DFT results

| Formula | Space group | System | Functional | Remark | Total magnetic moment per atom [μB/atom] |
|---|---|---|---|---|---|
| BaO8Sr3V2 | Amm2, #38 | - | r²SCAN | - | 0.14 |
| MnNbRuTi(110) slab | F-43m, #216 | t_film = 6.5 Å | r2SCAN+rVV10 | doubtful | 0.43 |
| samarium oxyfluoride (SmOF) | Pnma, #62 | (001) surface plane, t_film = 3.4 Å | HSE12 | - | 1.67 |
| CoNi2Zn | P4/mmm | (110) surface, 3.6 Å film | PBEsol | - | 0.65 |
| FePdZr2 | P4/mmm, #123 | - | r2SCAN-L | - | 0.20 |
| CrGeZr(10-10) slab | P-62m, #189 | t_film = 11.7 Å | r²SCAN | - | 0.83 |
| Co2RuTa(100) slab | I4/mmm, #139 | t_film = 3.7 Å | PBEsol | - | 0.23 |
| MnNiSTe | R3m | sheet, 1 layer | r2SCAN+rVV10 | doubtful | 0.86 |
| RhPt2Zn | I4/mmm | (100) surface, 3.8 Å film | HSE06 | - | 0.30 |
| As2CoO6(10-11) slab | P-31m, #162 | t_film = 6.1 Å | HISS | not the ground state | 0.33 |
| CaMnOS | Cmc2_1, #36 | - | LDA | not the ground state | 1.25 |
| Ca2F8Rh(100) slab | C2/m, #12 | t_film = 9.0 Å | PBEsol | - | 0.09 |
| Co3Fe4Pd(100) slab | I4/mmm, #139 | t_film = 9.6 Å | HSE06 | - | 2.33 |
| AgCeSi2(001) slab | Cmcm, #63 | t_film = 6.2 Å | PBEsol+SOC | - | 0.20 |
| K2MnCl6 | Fm-3m | - | N12 | - | 0.33 |
| AlGeNdSi | P3m1, #156 | - | PBEsol | - | 0.87 |